Calculated properties

PBE+U predicts that monoclinic NiVO3F (#11) has a largest spin moment on one atom of 1.790 μB. DFT-PBEsol predicts that a 2D form of MnTiCl6 (under an in-plane biaxial strain of -2.4%) has a largest spin moment on one atom of 4.154 μB, an energy relative to the unstrained cell of 6.290 meV/atom and a mean in-plane stress, positive in tension of -0.779 N/m. PBE+U predicts that tetragonal Sr5Fe2BiO10 (#139) has a largest spin moment on one atom of 4.080 μB. DFT-PBEsol gives Co3Te4 (Fd-3m) a largest spin moment on one atom of 0.001 μB.